{"compound": "ordered W0.75Mo0.25S2", "space_group": "P-6m2", "system": "Sb-on-S substitution (Sb_S) (site 2 of 4), 1 out of 24", "method": "r²SCAN+D3(BJ)", "lattice parameter a [Å]": 3.175, "cell length c [Å]": 25.12, "average distance from the dopant site to its 3 nearest neighbors [Å]": 2.770, "lattice volume change on a per-atom basis [%]": 1.819}